With r²SCAN, we obtain for SrPt2Zn2 (P4/nmm, tetragonal) a shortest Pt–Zn bond length of 2.52 Å and a shortest Sr–Zn bond length of 3.26 Å. Calculations on K2RuBr2F4 (C2/m, monoclinic) with r²SCAN yield a net magnetization of 0.22 μB per atom. With r²SCAN, we obtain for Y2MgNi2 (Cmmm, orthorhombic) an optical dielectric constant (real part, 633 nm) of -5.1 and an imaginary relative permittivity (2nk) at 633 nm of 16. Calculations on Ca3Ga4Si2 (C2/m, monoclinic) with r²SCAN yield a C46 of -12.4 GPa. Calculations on Li6CdPb (R-3m, rhombohedral) with r²SCAN yield an enthalpy of formation of -0.29 eV per atom. With r²SCAN, we obtain for Ti3Mo2Pt (P4/mmm, tetragonal) a N(E_F) including spin-orbit coupling of 0.95 per eV per atom. With r²SCAN, we obtain for MgCu4Sn-type LaMgNi4 (remark: metallic, and in good metals electrons carry most of the heat) a carrier thermal conductivity at 300 K according to the Wiedemann–Franz law of 34 W m-1 K-1, a K/G of 2.46, a longitudinal sound velocity of 4.94 km s⁻¹, a speed of sound (transverse waves) of 2.54 km s⁻¹, a v_m of 2.84 km s⁻¹, a characteristic Debye temperature Θ of 345 K and a glass limit of κ_lat of 0.93 W m-1 K-1. With r²SCAN, we obtain for KTlRuF6 (I-4m2, tetragonal) a net magnetization of 0.00 μB per atom. Calculations on Rb2Zn2Si8O19 (C2) with r²SCAN with spin–orbit coupling yield a valence-band spin-splitting energy of 4 meV and a conduction-band spin splitting Δ_c of 0.00 meV. Calculations on Rb5Au3O2 (Pbam, orthorhombic) with r²SCAN+rVV10 yield a modulus of rigidity of 13.1 GPa, an E of 33.5 GPa, a Poisson ratio (ν) of 0.28, a mass density of 6.03 g cm⁻³, a hydrostatic bulk modulus of 24.8 GPa and a Ranganathan–Ostoja-Starzewski anisotropy index of 0.71. With r²SCAN, we obtain for Sr2Si3 (Cmcm, orthorhombic) a d_NN(Si–Si) of 2.34 Å and a shortest Sr–Si bond length of 3.23 Å. Calculations on MgCo3P2 (C2/m) with r²SCAN yield an average interband contribution to Im(ε) in the 800–2500 nm range of 35. Calculations on Rb2BeH4 (Pnma, orthorhombic) with r²SCAN yield an electron effective mass m* of 0.79 mₑ. Calculations on Ca10Sb4O3 (I4/mmm, tetragonal) with r²SCAN yield a cell volume per atom of 23.5 Å³ per atom. Calculations on ScInF6 (R-3, rhombohedral) with r²SCAN yield a V_zz at the Sc nucleus of -0.33 ×10²¹ V/m², a quadrupole asymmetry parameter for scandium of 0.00, a Sc NQCC (absolute value) of 1.74 MHz, a highest NQR transition frequency for Sc of 0.373 MHz, a V_zz at the In nucleus of -0.65 ×10²¹ V/m² and a quadrupole asymmetry parameter for indium of 0.00. With r²SCAN, we obtain for CaCu3Ga2Ru2O12 (C2/m) a C11 of 356 GPa, a C12 of 128 GPa, a C13 of 147 GPa, a C22 of 406 GPa, a C23 of 146 GPa and a C33 of 334 GPa. Calculations on VCu5Zn4 (P4/mmm) with r²SCAN yield an average Bader volume of V of 11.4 Å³, an average Bader volume of Cu of 13.1 Å³ and an average Bader volume of Zn of 12.2 Å³. Calculations on Tl2CuF8 (C2/m) with r²SCAN yield a Cu-projected spin moment magnitude from a calculation with spin-orbit coupling of 0.76 μ_B. Calculations on V3Mo2B6 (Cmmm) with r²SCAN yield a mean Bader effective charge Q_B of V of 1.22 e, a mean Bader effective charge Q_B of Mo of 0.60 e and a mean Bader effective charge Q_B of B of -0.81 e. With r²SCAN+rVV10, we obtain for NaBi2Cl7 (P-1) a distance to the convex hull of 26 meV atom⁻¹, a cohesive energy of 2.93 eV per atom, a mass density of 4.15 g cm⁻³ and a formation energy per atom including spin-orbit coupling of -1.301 eV per atom. Calculations on ZnInAsSe (R3m) with r²SCAN+rVV10 yield a modulus of rigidity of 27.6 GPa, an E of 71.9 GPa, a Poisson ratio (ν) of 0.30, a mass density of 5.44 g cm⁻³, a hydrostatic bulk modulus of 61.4 GPa and a Ranganathan–Ostoja-Starzewski anisotropy index of 0.74. Calculations on Rb2RuBr4F2 (C2/m) with r²SCAN+rVV10 shifted to the HSE06 gap yield a refractive index n (λ → ∞) of 1.87, an optical dielectric constant of 3.48, a refractive index n (λ = 589 nm) of 1.94, a long-wavelength Δn of 0.223, a Δn at 589 nm of 0.286 and a direct-transition absorption onset at α = 1 × 10⁴ cm⁻¹ of 3.21 eV. With r²SCAN, we obtain for CaScPd6 (P4/mmm, tetragonal) an optical dielectric constant (real part, 633 nm) of 7.5 and an imaginary relative permittivity (2nk) at 633 nm of 19. Calculations on Ba3Sr3Bi2N2 (P6_3/mmc, hexagonal) with r²SCAN with spin–orbit coupling yield a SOC-corrected r2SCAN band gap of 0.74 eV.